Zr2Nb2WC5 (R-3m) by PET-OMat-S (machine-learned potential) => formation energy -0.54 eV/atom